Calculated properties

bilayer with WSSe on top of PtSSe by r2SCAN+rVV10 => interfacial binding energy (Eb) 16.2 meV Å⁻², interlayer distance d 3.56 Å, interface dipole potential step -0.0693 eV
bilayer with ZrSeS on top of ZrS2 by r2SCAN+rVV10 => interfacial binding energy (Eb) 13.5 meV Å⁻², interlayer distance d 3.30 Å, interface dipole potential step -0.00770 eV
In2Se3-oct on SnSe2 by r2SCAN+rVV10 => interfacial binding energy (Eb) 12.4 meV Å⁻², interlayer distance d 3.52 Å, interface dipole potential step 0.0384 eV
bilayer with ZrNBr on top of GaSe by r2SCAN+rVV10 => interfacial binding energy (Eb) 12.6 meV Å⁻², interlayer distance d 3.58 Å, interface dipole potential step -0.0263 eV